Simulation summary

Compound  Symmetry  Functional  Average volume per atom [A^3/atom]
molybdenum dinitride (MoN₂)  P6₃/mmc, no. 194  mBEEF  9